First-principles data

| Compound | Case | Theory | Remark | Result |
|---|---|---|---|---|
| GaP | copper-for-gallium substitution (Cu_Ga), total magnetization (μB): 2 for q = 0, 1 for q = -1 | DD-r²SCAN | such barriers missed their lab check, and real ones can be far lower | Marcus barrier height for hole trapping at the defect with charge -1 0.23 eV |
| a-In-Ga-O (cation ratio In:Ga = 1:2) | O atom (neighbours Ga at 1.84 Å (which has 4 O), Ga at 1.93 Å (5 O), Ga at 1.96 Å (3 O); 3.06 Å from the defect) at an O vacancy with one H 3.7 Å away (charge 0; as H on metal; the missing O was bonded to 3 Ga; the metals nearest to the vacant site are Ga at 1.8 Å, Ga at 1.9 Å, In at 2.7 Å, Ga at 2.9 Å and Ga at 3.8 Å) | r2SCAN | a learned potential made the glass; this form is never the stable one in HSE06 | l = 0 component of the spin population in the atom's PAW augmentation sphere 0.007 electrons; p component of the local spin magnetization in the PAW sphere 0.044 electrons |
| diamond (C) | beryllium–beryllium complex (Be_C–Be_C), charge +1, spin 1/2, about Cs symmetry, nucleus: C with 4 C at 1.54 to 1.56 Å, 2.46 Å from the atom with the most spin | DD-PBE0 on HSE06 geometries | - | isotropic HFCC for ¹³C 11.3 MHz; ¹³C anisotropic hyperfine parameter b (A∥ = a + 2b) 3.64 MHz; integrated spin magnetization in the atom's Voronoi volume 0.025 electrons |
| oxidative addition Co(CH2CHCH2)(CO)2(g) + SiH2Cl2(g) → Co(CH2CHCH2)(SiH2Cl)Cl(CO)2(g) | - | PBE0-D3(BJ)//ωB97X-D3(BJ) | the same calculation in ωB97M-V missed its lab check on transition metals' reaction enthalpies; a species has a lower, rearranged form; the path may end in a higher isomer of the product | enthalpy change of the reaction at 298 K 10.3 kJ mol⁻¹ |